Computed values

Calculations on IrCo(11-20) in #166 (5.2 Å film) with DFT (PBE) yield an average DOS within approximately ±0.2 eV of the Fermi level of 1.469 states/eV per atom, a degree of spin polarisation around EF of -17.63 % and a largest local magnetic moment (spin contribution) of 1.744 μ_B.
Calculations on HfNb2CN2 in #164 with vdW-DF-C09 yield an average DOS within approximately ±0.2 eV of the Fermi level of 0.359 states/eV per atom.
With DFT (PBEsol), we obtain for Zr2CN(110) in #123 (9.2 Å film) an average DOS within approximately ±0.2 eV of the Fermi level of 0.206 states/eV per atom.
With DFT (PBE), we obtain for MgHg2 in #139 an average DOS within approximately ±0.2 eV of the Fermi level of 0.275 states/eV per atom and an avg. Fermi velocity vF of 10.28 10⁵ m/s.
Calculations on fcc Ag(001) (8.1 Å film) with LDA (VWN) yield an average DOS within approximately ±0.2 eV of the Fermi level of 0.286 states/eV per atom.
Calculations on the (110) surface of LiSn in P2/m (10.8 Å film) with DFT (PBE) (remark: doubtful) yield an average DOS within approximately ±0.2 eV of the Fermi level of 0.341 states/eV per atom.
Calculations on the (100) surface of Ti4O5 in I4/m (6.6 Å film) with DFT (PBE) yield an average DOS within approximately ±0.2 eV of the Fermi level of 0.399 states/eV per atom.
Calculations on a nanosheet of CdGeSe3 in #160 (2 layers) with DFT (PBE) yield an average DOS within approximately ±0.2 eV of the Fermi level of 0.575 states/eV per atom.
Calculations on B2 NiAl(110) in #221 (4.0 Å film) with AM05 yield an average DOS within approximately ±0.2 eV of the Fermi level of 0.747 states/eV per atom.
With DFT (PBEsol), we obtain for HfTiN in #65 an average DOS within approximately ±0.2 eV of the Fermi level of 0.456 states/eV per atom.
With DFT (PBE), we obtain for L12 Pt3Zn(111) (8.9 Å film) an average DOS within approximately ±0.2 eV of the Fermi level of 0.951 states/eV per atom.
Calculations on a (111) thin film of NiAg3 (about 9 Å thick, with Pt for the outermost Ag) with LDA (VWN) yield an average DOS within approximately ±0.2 eV of the Fermi level of 1.248 states/eV per atom, a degree of spin polarisation around EF of -55.62 % and a largest local magnetic moment (spin contribution) of 0.506 μ_B.